Calculations on La3Ir2 (space group R-3) with a calculation of the electrons' pair interaction (RPA screening on LDA's bands) yield an electron-electron repulsion parameter μ of 0.29.